| Formula | Space group | Method | Remark | Formation energy from the elements [eV/atom] |
|---|---|---|---|---|
| YSc2Al2N5 | I4/mmm | HSE06 | - | -1.46 |
| tetragonal Mo2PtW | P4/mmm, No. 123 | rev-vdW-DF2 | - | -0.08 |
| MgHf2C | R3m | MS-B86bl | - | -0.50 |
| tetragonal Nb6PtW | I4/mmm, No. 139 | HSE06 | - | -0.20 |
| cubic AlO6Sr2W | Fm-3m, No. 225 | RPA@r²SCAN | - | -2.99 |
| tetragonal ordered Sn0.75Si0.25S2 | P-4, No. 81 | PET-OMAD-S (machine-learned potential) | - | -0.41 |
| tetragonal Au4ScY3 | P4/mmm, No. 123 | PBEsol | - | -0.85 |
| ullmannite-type BiIrSe | - | r²SCAN+D3(BJ) | - | -0.34 |
| tetragonal NbPdRh2 | P4/mmm, No. 123 | r²SCAN-L | - | -0.44 |
| orthorhombic ordered Ga0.5Al0.5P0.25Sb0.75 | Pmm2, No. 25 | r2SCAN | - | -0.30 |
| cubic In2PdPt | Fm-3m, No. 225 | PBEsol | - | -0.48 |
| ScRuGa | Imma | PBEsol | - | -0.60 |
| cubic ordered Hf0.75Zr0.25IrAs | P-43m, No. 215 | r2SCAN | - | -1.02 |
| Ti2Au4Ni2B | I4/mmm | LDA | doubtful: it includes the strain energy of another functional's geometry | -0.04 |
| monoclinic AgCdCl3 | C2/m, No. 12 | PBEsol+D3(BJ) | - | -0.85 |
| rhombohedral C2NbTi | R3m, No. 160 | TM | - | -0.62 |